crystal; symmetry; theory; result
K2LiVO4; I-4; DFT-r2SCAN; "electronic part of the relative permittivity (ε_el) 2.82; wavenumber of the softest optical phonon 86 cm^-1; ω_max(Γ) with LO–TO splitting 898 cm^-1; Pekar factor 1/ε_∞ − 1/ε_0 0.242"
cubic LiIn2AlF6; Fm-3m, #225; DFT-r2SCAN; "electronic part of the relative permittivity (ε_el) 3.43; frequency of the softest optical mode at the Brillouin-zone center 30 cm^-1; ω_max(Γ) with LO–TO splitting 580 cm^-1"
trigonal AgC2N3; P3121, #152; DFT-r2SCAN; electronic part of the relative permittivity (ε_el) 3.84
PON; Ima2; DFT-HSE06; "electronic part of the relative permittivity (ε_el) 2.83; frequency of the softest optical mode at the Brillouin-zone center -126 cm^-1; ω_max(Γ) with LO–TO splitting 1624 cm^-1"
monoclinic AgBi2Se3Cl; P21/m, #11; DFT-r2SCAN; electronic part of the relative permittivity (ε_el) 13.24
rhombohedral Ca2ScAsO6; R-3, #148; DFT-HSE06; "electronic part of the relative permittivity (ε_el) 3.74; frequency of the softest optical mode at the Brillouin-zone center 68 cm^-1; ω_max(Γ) with LO–TO splitting 821 cm^-1; average frequency of the IR-active modes 135 cm^-1"
monoclinic AgCO2; P21/c, #14; DFT-r2SCAN; electronic part of the relative permittivity (ε_el) 3.98
monoclinic Sr3As10P4; P21/c, #14; DFT-r2SCAN; electronic part of the relative permittivity (ε_el) 9.85
rhombohedral Ca7Mg5Te4O24; R3, #146; DFT-r2SCAN; "electronic part of the relative permittivity (ε_el) 3.42; frequency of the softest optical mode at the Brillouin-zone center 55 cm^-1; ω_max(Γ) with LO–TO splitting 783 cm^-1; average frequency of the IR-active modes 70 cm^-1"
monoclinic YTiO3F; C2/m, #12; DFT-r2SCAN; "electronic part of the relative permittivity (ε_el) 3.78; wavenumber of the softest optical phonon 115 cm^-1; ω_max(Γ) with LO–TO splitting 845 cm^-1; highest principal index of refraction 2.02; maximum principal value of the titanium Born effective charge tensor 5.76 e"
monoclinic RbIBrCl; Cm, #8; DFT-r2SCAN; electronic part of the relative permittivity (ε_el) 3.66
monoclinic Y2Cl3; C2/m, #12; DFT-r2SCAN; electronic part of the relative permittivity (ε_el) 6.64